- AuCd<sub>4</sub>Zr (space group P6/mmm, No. 191): vdW-DF-C09 heat of formation -0.12 eV per atom
- CdPb<sub>3</sub>Te<sub>4</sub> (space group Pmm2, No. 25), same cell size and shape as CdHg<sub>3</sub>Te<sub>4</sub>: r2SCAN density of electronic states g(E) within roughly 0.2 eV on either side of the Fermi level 0.321 states/eV per atom
- C<sub>4</sub>TaTi<sub>2</sub>W (space group R3m, No. 160): PBEsol heat of formation -0.64 eV per atom
- AuCIrY<sub>2</sub> (space group P4/mmm, No. 123): r2SCAN+SOC heat of formation -0.85 eV per atom
- Al<sub>3</sub>Fe<sub>2</sub> (space group I4/mmm, No. 139): r2SCAN mean atomic volume 12.1 Å³ per atom
- Cd<sub>2</sub>MgSTe<sub>2</sub> (space group P3m1, No. 156): PET-MAD-S 1.6 (machine-learned potential) minimum optical phonon frequency ω<sub>min</sub> at the Γ point (imaginary modes negative) 27.42 cm-1
- Y3MoRu4 (space group P4/mmm): PET-OMat-S (machine-learned potential) heat of formation -0.13 eV per atom
- Al<sub>2</sub>InN<sub>3</sub> (space group P3m1, No. 156), under uniaxial strain of +3% in the [0001] direction, other dimensions fixed: r2SCAN average nearest-neighbour interatomic distance 1.947 Å, shortest Al nearest-neighbour distance 1.887 Å, longest Al bond length in the first coordination shell 1.970 Å
- FeRu3Ga12 (space group Amm2): PET-OMat-S+D3(BJ) (machine-learned potential) B<sub>0</sub> 113 GPa
- CdClIO2PbSr (space group No. 8): r2SCAN+rVV10 heat of formation -1.85 eV per atom
- Cs2SnCl4IBr (space group I4mm): HSE06 heat of formation -1.50 eV per atom
- L12 GeMn<sub>3</sub>, -2% isotropic strain within the (001) plane: LAK (remark: doubtful) strain energy E<sub>s</sub> 2.520 meV atom⁻¹, mean in-plane stress σ<sub>∥</sub> (positive = tensile) -1.536 GPa
- BeHg4Se5 (space group I-4): QSGW calculated VBM–CBM gap 0.78 eV
- In2SnGeSe4 (space group P2/m): PBEsol Debye temperature from elastic constants 208.1 K
- Cu2AuSn2 (space group P3m1): PET-OMat-S (machine-learned potential) mean atomic volume 19.2 Å³ per atom
- CrGe<sub>2</sub>VZr<sub>2</sub> (space group Immm, No. 71): PBEsol mean atomic volume 16.1 Å³ per atom